Calculated properties

Q: What does GGA-PBEsol give for InAl2NAs2 (space group Cm, no. 8) (8 GPa)?
A: The lowest optical phonon frequency at Γ (imaginary shown as negative) is 49.34 cm⁻¹.